| Formula | Space group | Case | Method | Result |
|---|---|---|---|---|
| Nb1 O4 Sr2 | No. 139 | - | r²SCAN+rVV10 | density of states within about 0.2 eV of the Fermi level 0.411 states/eV per atom |
| Ta2Fe | P-3m1 | at 2.5 GPa | HSEsol | density of states within about 0.2 eV of the Fermi level 0.270 states/eV per atom |
| Ga2 N1 P1 | No. 123 | -2.4% biaxial strain in the (001) plane | OFR2 | density of states within about 0.2 eV of the Fermi level 0.377 states/eV per atom; mean Fermi velocity 5.621 10⁵ m/s; energy relative to the unstrained cell 14.85 meV/atom; mean in-plane stress, positive in tension -7.952 GPa |
| Lu2SbTe | R3m | on the lattice of Y2SbTe | optB88-vdW | density of states within about 0.2 eV of the Fermi level 0.615 states/eV per atom; mean Fermi velocity 3.402 10⁵ m/s |